According to r2SCAN, Ta4GaC2As (P-6m2) (on the lattice of Ta4SnC2As) has a calculated bandgap energy of 0.00 eV. At the PBEsol level, B4NP3 (P3m1) shows a formation enthalpy of -0.30 eV atom⁻¹. At the HSE06 level, LaTe2 (C2/m) (remark: doubtful: it includes the strain energy of another functional's geometry) shows a formation enthalpy of -1.50 eV atom⁻¹. According to BEEF-vdW, LuZnGa$_{5}$ (P4/mmm, No. 123) has an atomic volume of 19.6 Å³ per atom.